compound & space group & functional & result \\
\hline
Li(XeF$_2$)$_3$(AsF$_6$) & P2$_1$ & r2SCAN+rVV10 & magnitude of e²qQ/h at the As site 22.7 MHz; position of the highest-frequency peak in the arsenic NQR spectrum 11.4 MHz \\
Y$_3$Mg$_2$RhPt$_2$Zn & Amm2 & r2SCAN & stiffness coefficient c$_{11}$ 126 GPa; stiffness coefficient c$_{12}$ 80.6 GPa; stiffness coefficient c$_{13}$ 83.1 GPa; stiffness coefficient c$_{22}$ 134 GPa; stiffness coefficient c$_{23}$ 68.6 GPa; stiffness coefficient c$_{33}$ 122 GPa \\
Ni$_2$Co$_3$O$_8$ & P$\bar{1}$ & r2SCAN+U & largest sphere-integrated spin magnetic moment 1.50 Bohr magnetons \\
Ce2AmBi3 & P-3m1 & r2SCAN+rVV10 & real permittivity ε′ at 633 nm 8.4; imaginary part of the dielectric constant at a wavelength of 633 nm 11 \\
HfRhPd2 & P4/mmm & r2SCAN & CIELAB lightness L* 79; CIE a* -2; b* -4; CIELAB chroma C* 5 \\
KAgCO$_3$ & Pcca & r2SCAN & electric field gradient V$_{zz}$ at K 0.97 ×10²¹ V/m²; η$_Q$(K) 0.39; magnitude of e²qQ/h at the K site 1.41 MHz; position of the highest-frequency peak in the potassium NQR spectrum 0.722 MHz; electric field gradient V$_{zz}$ at Ag -17.9 ×10²¹ V/m²; η$_Q$(Ag) 0.00 \\
Mg$_2$Ni$_2$In & C2/c & r2SCAN & electric field gradient V$_{zz}$ at Mg 1.09 ×10²¹ V/m²; η$_Q$(Mg) 0.60; magnitude of e²qQ/h at the Mg site 5.23 MHz; position of the highest-frequency peak in the magnesium NQR spectrum 1.48 MHz; electric field gradient V$_{zz}$ at Ni -1.26 ×10²¹ V/m²; η$_Q$(Ni) 0.51 \\
LaRhO$_3$ & Imma & r2SCAN & O 2p orbital occupancy per atom 4.8; VBM-referenced center of mass of the occupied O 2p partial DOS -4.11 eV \\
Pd$_2$Au$_2$Zn$_5$ & P$\bar{1}$ & r2SCAN & volume-specific absorption cross-section σ$_{abs}$/V of a small sphere in H₂O (400–700 nm) 22 μm²/μm³; volume-specific absorption cross-section σ$_{abs}$/V of a small sphere in H₂O (700–1350 nm) 3.1 μm²/μm³ \\
CaY$_5$Bi$_6$ & C2/m & r2SCAN+rVV10 & stiffness coefficient c$_{44}$ 44.8 GPa; stiffness coefficient c$_{55}$ 44.7 GPa; stiffness coefficient c$_{66}$ 31.4 GPa; stiffness coefficient c$_{15}$ -18.8 GPa; stiffness coefficient c$_{25}$ 18.8 GPa; stiffness coefficient c$_{35}$ -0.1 GPa \\
LiHSO$_4$ & P2$_1$/c & r2SCAN+rVV10 & magnitude of e²qQ/h at the H site 0.182 MHz; position of the highest-frequency peak in the hydrogen NQR spectrum 0.143 MHz; electric field gradient V$_{zz}$ at S 3.66 ×10²¹ V/m²; η$_Q$(S) 0.36; magnitude of e²qQ/h at the S site 6.13 MHz; position of the highest-frequency peak in the sulfur NQR spectrum 3.13 MHz \\
Ba$_2$Pd$_5$Pt$_5$ & Pmmm & r2SCAN & CIELAB lightness L* 82; CIE a* 0.00; b* 0.00; CIELAB chroma C* 0.00 \\
Hf3Fe4As4 & Pm & r2SCAN & largest sphere-integrated spin magnetic moment 2.57 Bohr magnetons \\
Hf4CuGe & I422 & r2SCAN & magnetic moment 0.10 Bohr magnetons per atom \\
Rb$_2$(C$_6$HO$_4$Cl$_2$)$_2$(C$_6$H$_2$O$_4$Cl$_2$)·6H$_2$O & P$\bar{1}$ & r2SCAN+rVV10 shifted to the HSE06 gap & n$_∞$ 1.97; electronic dielectric constant 3.90; refractive index n (λ = 589 nm) 2.51; long-wavelength birefringence 0.236; 589 nm birefringence 0.656; photon energy at which the direct absorption coefficient reaches 1 μm⁻¹ 2.03 eV \\
Zr$_2$SnN & P6$_3$/mmc & r2SCAN & minimum Zr–N interatomic distance 2.28 Å; minimum Zr–Sn interatomic distance 3.07 Å \\
Cs3TeF8 & I-42m & r2SCAN shifted to the HSE06 gap & n$_∞$ 1.68; electronic dielectric constant 2.82; refractive index n (λ = 589 nm) 1.48; long-wavelength birefringence 0.055; 589 nm birefringence 0.059; photon energy at which the direct absorption coefficient reaches 1 μm⁻¹ 1.51 eV \\
C$_{13}$H$_{14}$N$_2$O$_2$S & P2$_1$ & r2SCAN+rVV10 shifted to the HSE06 gap & n(589 nm) at 51° from the a axis 1.61; n$_b$(589 nm) 1.80; RI at 589 nm (39° from the c axis) 2.04 \\
Cu$_6$Zn$_8$Al & R$\bar{3}$ & r2SCAN & formation enthalpy -0.07 eV atom⁻¹ \\
BaMg$_3$Pt$_2$ & C2/m & r2SCAN & average Bader volume of Ba 28.6 Å3; average Bader volume of Mg 7.7 Å3; average Bader volume of Pt 44.0 Å3 \\
AgBiZnO$_4$ & Imma & r2SCAN & ε$_2$ at 3 eV excluding the intraband (Drude) term 1.2; ε$_2$ at 5 eV excluding the intraband (Drude) term 2.2 \\
LiTl$_2$GdCl$_6$ & P$\bar{1}$ & r2SCAN+rVV10 & Cl 3p orbital occupancy per atom 5.5; VBM-referenced center of mass of the occupied Cl 3p partial DOS -1.45 eV \\
C28H28CuN14 & P-1 & r2SCAN+rVV10 & m$_e$* (DOS) 11 m_e; N$_C$ (300 K) 9.2e+20 cm⁻³; E(next same-spin CB) − E(lowest CB) 1.39 eV; E$_{CBM}$(opposite spin) − E$_{CBM}$ 1.41 eV; effective mass (holes) 12 m_e; hole DOS mass m$_{dh}$ 7.8 m_e \\
BiCuOSe & P4/nmm & r2SCAN & stiffness coefficient c$_{11}$ 155 GPa; stiffness coefficient c$_{12}$ 64.6 GPa; stiffness coefficient c$_{13}$ 61.1 GPa; stiffness coefficient c$_{33}$ 106 GPa; stiffness coefficient c$_{44}$ 25.8 GPa; stiffness coefficient c$_{66}$ 44.0 GPa \\